formula & symmetry & system & experiment & theory & ΔHf [eV atom⁻¹] \\
\hline
SnNb₃S₆ & P6₃/mcm, no. 193 & - & - & r2SCAN meta-GGA & -1.18 \\
YBiTe3 & R-3m & - & - & r²SCAN+rVV10 & -0.94 \\
potassium tetrafluoroferrate(III) & R3m, no. 160 & - & - & r2SCAN meta-GGA & -2.79 \\
LuCuTe₂ & P2/m, no. 10 & - & - & r²SCAN+rVV10 & -0.96 \\
antiperovskite Sc₃InC & - & - & - & r²SCAN+rVV10 & -0.83 \\
LiYP₂Se₆ & R3, no. 146 & - & - & r²SCAN+D4 & -0.88 \\
KPtGa2 & R-3m & - & - & r²SCAN+rVV10 & -0.48 \\
GeReF8 & P4/mmm & - & - & r²SCAN+rVV10 & -2.33 \\
ZnMn₂O₃ & P3m1, no. 156 & - & - & r2SCAN meta-GGA & -1.81 \\
SbAsTe₃ & R3c, no. 161 & - & - & r²SCAN+rVV10 & 0.03 \\
CsCu₂Se₂ & I4/m, no. 87 & - & - & r2SCAN meta-GGA & -0.58 \\
MgZnS₂ & I4̄2d, no. 122 & - & - & r2SCAN meta-GGA & -1.30 \\
MnFeH₂ & P4/mmm, no. 123 & - & - & r2SCAN meta-GGA & 0.02 \\
ZrVCo₄Ga₂ & P4/mmm, no. 123 & - & - & r2SCAN meta-GGA & -0.37 \\
Gd₃O₂NH₂ & R3m, no. 160 & - & - & GGA-PBE & -2.02 \\
Rb₂MnPdCl₆ & P4/mmm, no. 123 & - & - & r²SCAN+U+rVV10 & -1.62 \\
CaV2O6 & C2/m & - & formation enthalpy = -2330 kJ/mol (298 K) & r²SCAN+rVV10 & -2.85 \\
CsSn & P4₂/nmc, no. 137 & non-spin-polarized & - & r2SCAN meta-GGA & -0.41 \\
BaMnPb & P4/nmm, no. 129 & - & - & r2SCAN meta-GGA & -0.45 \\
Cs₃Co₄O₈ & P2, no. 3 & - & - & r²SCAN+U & -1.30 \\
RbCd(CO3)F & P-6c2 & - & - & r2SCAN meta-GGA & -1.93 \\
Fe₂NiRh & P4/mmm, no. 123 & - & - & r2SCAN meta-GGA & -0.12 \\
Cs₅Co₂O₆(O₂) & C2/m, no. 12 & - & - & r²SCAN+U & -1.26 \\
PBrCl₃ & Cm, no. 8 & - & - & r²SCAN+D4 & -0.68 \\